DFT results

| Compound | Space group | Theory | Atomic volume [Å³ per atom] |
|---|---|---|---|
| ZrTiGe2S8 | Immm | MACE-MPA-0 (machine-learned potential) | 21 |